Computed values

Within LAK on r2SCAN geometries, an O atom (bonded to 3 Ga; to 3 Ga and 1 Zn without the defect; 3.97 Å from the defect) at interstitial H (charge +1; as a hydroxyl; nearest metals Zn at 2.3 Å, Ga at 2.5 Å, In at 2.7 Å, Zn at 2.8 Å and Ga at 3.0 Å) in amorphous oxide with a metal composition of In:Ga:Zn = 1:2:1 (remark: such values missed their lab check; a learned potential made the glass; includes a lasting rearrangement of the glass) is found to have an electric quadrupole coupling constant C_Q of the O-17 nucleus of 5.85 MHz.
a vacuum-separated HfO₂ (011) slab containing 8 cation planes and constructed from the non-centrosymmetric orthorhombic structure (space group Pca2_1) (polar axis along c, 1×2 cell, F⁻ adsorption on the positive face and F-for-O substitution on the negative face, 3 of each per 74 Å² cell) was studied in r2SCAN+rVV10 (remark: not checked against measurements; it may have no barrier to the lower form; only metastable), where its d_7,8 (cation layers numbered from the P+ surface) equals 1.670 Å.
An O atom (bonded to 3 In at 2.03 to 2.12 Å) in amorphous oxide with a metal composition of In:Ga:Zn = 2:1:1 (non-defective cell, melt-quench realization 6) was studied in HSE06 on r2SCAN geometries (remark: such values missed their lab check; a learned potential made the glass), where its electric quadrupole coupling constant C_Q of the O-17 nucleus equals 4.45 MHz.
Within PBE0-D3(BJ) on r2SCAN+rVV10 geometries, the reaction Si-O + H2 → Si-H + H-O of one molecule with one Si-O bond in amorphous Si2N2O (at one 1.65 Å bond picked as typical, with the attacked Si bonded to 1 O and 3 N, and the leaving O to 2 Si at an angle of 115° to the bond) (remark: barely checked against measurements; a learned potential made the glass; probably about 0.2 eV too low, to judge by coupled cluster on molecules) is found to have a reaction barrier measured from the free molecule and the empty glass of 2.98 eV and a transition-state energy above the molecule's lowest state beside the bond of 2.58 eV.
w-ZnO:Cd with Cd at 4.17% of cation sites (zero external stress, random alloy modelled by one Zn₄₆Cd₂O₄₈ SQS) was studied in LDA (remark: not checked against measurements), where its ε_11^S (static, ⊥ c) equals 9.64 and its clamped static relative permittivity along the c axis equals 10.36.
Within PBEsol, (Y + W)-doped rutile TiO₂ (8-f.u. cell, Ti sites substituted with 2 Y and 1 W) (energetically preferred among the configurations studied, free of stress, space group No. 44 (Imm2), a ≤ b (ideal rutile host axes)) (remark: not checked against measurements) is found to have a length of lattice vector a of 4.756 Å, a b of 4.756 Å, a unit-cell dimension c of 3.151 Å, a unit-cell volume per formula unit (V/Z) of 35.53 Å^3 and a largest departure of a unit-cell angle from 90° of 4.4 °.
An ordered alloy with C on 1 of 8 Ga sites in GaAs in F-43m (neutral Ga7CAs8 cell of symmetry F-43m, in shear on (111) along [11-2], other stresses relaxed) was studied in r2SCAN, where its ε_⊥ (normal to the slip plane) at shear strain γ = 21% equals 0.3 %, its ε_⊥ (normal to the slip plane) at shear strain γ = 24.5% equals 0.1 %, its ε_⊥ (normal to the slip plane) at shear strain γ = 28% equals -0.1 %, its ε_⊥ (normal to the slip plane) at shear strain γ = 31.5% equals -0.4 % and its ε_⊥ (normal to the slip plane) at shear strain γ = 35% equals -0.9 %.
An O atom (bonded to 2 Ga and 1 Zn; 3.49 Å from the defect) at interstitial H (charge -1; as a hydroxyl; nearest metals Ga at 2.4 Å, Zn at 2.6 Å, Zn at 2.6 Å, In at 2.8 Å and Ga at 2.9 Å) in amorphous oxide with a metal composition of In:Ga:Zn = 2:2:1 was studied in r2SCAN (remark: not checked against measurements; a learned potential made the glass; it may ionize in a larger cell; metals trap two of the electrons, and in HSE06 such forms are almost never as stable as charge +1; without the cell's charged background, about 0.2 eV higher per unit of positive charge; with the core hole its sign may differ), where its O 1s binding energy shift in the initial-state approximation, relative to the O mean in the pristine film equals -0.39 eV and its ΔE_B(O 1s, initial state) with respect to the same site in the defect-free cell equals 0.00 eV.
SiBr₃Cl* → SiBr₃* + Cl* on the Si-terminated TaSi₂(10-12) surface was studied in harmonic transition-state theory on r2SCAN+rVV10//rev-vdW-DF2 (remark: the same calculation in rev-vdW-DF2 missed its lab check on barriers; only an estimate, as no saddle converged), where its log10 of the rate constant of the forward reaction in s⁻¹ at 200 °C equals 4.6, its log10 of the rate constant of the forward reaction in s⁻¹ at 300 °C equals 5.9, its log10 of the rate constant of the forward reaction in s⁻¹ at 400 °C equals 6.9, its base-10 logarithm of the per-site reverse rate constant in s⁻¹ at 300 °C and unit coverages equals -4.7 and its base-10 logarithm of the reactive sticking coefficient at 300 °C equals -6.9.
Within HSE06, F on O's site in amorphous In-Ga-Zn oxide (In:Ga:Zn = 1:1:2) (at an O site originally bonded to Ga at 1.79 Å, Ga at 1.85 Å, Zn at 1.94 Å) (remark: a learned potential made the glass; not checked against measurements; one site in one model) is found to have an energy change on filling the oxygen vacancy from ½F₂ (charge 0 before and +1 after, Fermi level at the conduction band edge, negative if favourable) of -3.68 eV and an energy change on filling the oxygen vacancy from ½F₂ (charge +2 before and +1 after, Fermi level at the conduction band edge, negative if favourable) of -3.80 eV.
the gas-phase dissociation Si(tBu)F3 → SiF3 + tBu was studied in PBE0-D3(BJ)//ωB97X-D3(BJ) (remark: not checked against measurements), where its bond dissociation energy at 0 K equals 3.69 eV.
Within HSE06, near-interface oxygen vacancy in a-ZrO₂/a-Al₂O₃ (a-Al₂O₃ side, 0.1 Å from interface 1, local coordination 1 Al + 2 Zr) (remark: one site in one model) is found to have a spin-only total magnetic moment of the supercell, charge state 0 of 0.00 μ_B and a d_min(Al-Zr) across the vacancy, q = 0 of 3.15 Å.
Se on Ge's site in zinc-blende GeSi in F-43m (ordered model, charge +2, no free-carrier scattering, 1e20 defects/cm³) was studied in HSE06 (partly with r2SCAN force constants) + T-matrix and Boltzmann transport (remark: the same calculation in r2SCAN missed its lab check on dopants that give free carriers; from a small supercell, whose images affect the defect strongly; the real, disordered material conducts heat much less well), where its κ_L (300 K, defect mass perturbation only) equals 131 W/m·K and its κ_lat at 300 K with the defect modeled as a pure force-constant perturbation equals 100 W/m·K.
Within optB88-vdW//rev-vdW-DF2, Ir(MeCp) adsorbed on Ir(111) precovered with 5.0 O per nm² (in-plane cell area 1.61 nm²) (remark: the same calculation in rev-vdW-DF2 missed its lab check on clean surfaces) is found to have a formation energy w.r.t. Ir(s) + CH₄(g) + H₂(g) of 5.27 eV.
wurtzite AlN with Y on 50% of the cation sites (stress-free, one quasi-random Al24Y24N48 cell) was studied in PBEsol, where its longitudinal sound velocity v_33^D equals 6.94 km/s.
the gas-phase reaction Sn(NH2)3(NMe2) → Sn(NH2)3 + NMe2 was studied in ωB97M(2)//PBE0-D3(BJ) (remark: not checked against measurements), where its bond dissociation enthalpy, ΔH_298 equals 256.1 kJ/mol.
H trapped at a vacancy of Au in AuAl₂ in Fm-3m was studied in r2SCAN+rVV10 on rescaled r2SCAN geometries (remark: not checked against measurements), where its log₁₀ c_v for 50% H trapping at 100 °C (c_v in vacancies per host atom) equals -13.6, its log₁₀ c_v for 50% H trapping at 400 °C (c_v in vacancies per host atom) equals -7.6 and its log₁₀ c_v for 50% H trapping at 800 °C (c_v in vacancies per host atom) equals -4.9.
Within HSE06, the H–F complex (Hᵢ–Fᵢ) in InGaZnO₄ in P2/m (Ga and Zn ordered in rows, charge +1, spin 1/2, about C1 symmetry, nucleus: H with 1 O at 0.97 Å, part of the defect, 5.74 Å from the atom with the most spin) (remark: a lower, rearranged state exists) is found to have an isotropic component of the ¹H hyperfine tensor of -0.07 MHz, a ¹H anisotropic hyperfine constant b (A∥ = a + 2b) of 0.83 MHz and a spin-up minus spin-down electron count in the atom's Voronoi cell of 0.000 electrons.
Within ωB97M-V//r2SCAN+rVV10, bis(ethylcyclopentadienyl)ruthenium adsorbed on a full inhibitor layer of (dimethylamino)trimethylsilane (bound by SiMe3(NMe2) + H* → SiC3H9* + C2H7N; 2.7 per nm²) on non-crystalline Al₂O₃ with 7.2 surface OH groups per square nanometer (A = 1.11 nm² per cell) (remark: not checked against measurements; one patch of a glass that a learned potential made; the slab has a lower form) is found to have a non-dissociative adsorption energy (negative if bound) of -0.88 eV.
*CH₃CH₂CH → *CH₃CH₂C + *H over Co(0001) was studied in rev-vdW-DF2 (remark: this method missed its lab check), where its reaction barrier measured from the adsorbed reactant equals 0.07 eV.
MoO2Cl2 adsorbed on a full inhibitor layer of pyridine (bound by pyridine → C5H4N* + ½ H2; 4.7 per nm²), less one molecule per cell, on bare Cu(111) (1.48 nm² cell) was studied in optB88-vdW//r2SCAN+rVV10 (remark: not checked against measurements; the inhibitors move aside, over an unknown barrier), where its non-dissociative adsorption energy (negative if bound) equals -1.28 eV.
Within ωB97M-V//PBE0-D3(BJ), the gas-phase reaction cyclo[C(CH2CH3)CH2CH2CH2CH] → cyclo[C(CH2)CH2CH2CH2CH] + CH3 is found to have a heat of reaction, ΔH, at 298 K of 315.1 kJ/mol.
Within CCSD(T)-corrected RPA+rSE//r2SCAN+rVV10, α-cristobalite SiO₂(101) (4.9 single silanols per nm²) with adsorbed WF₆ (molecular adsorption, coverage 0.61 nm⁻²) (remark: not checked against measurements) is found to have an E_slab+ads − E_slab − E_ads,free of -0.31 eV.
Within ωB97M-V/SMD//B3LYP-D4, the first intermediate in the aqueous cleavage of the B-N bond of B(OH)2-NHB(NH2)2 (a cluster model of boron nitride) by HF with H3O⁺ (3 further explicit waters, etchant at 1 mol/L, its parts already together, associative path; at this point: adduct) is found to have a B–N(leaving group) Wiberg bond index of 0.81, an intrinsic atomic orbital (IAO) charge on the B center of 0.92 e, an IAO partial charge of the leaving nitrogen atom of -0.86 e and a Wiberg bond order (WBO) of the new boron–fluorine bond of 0.70.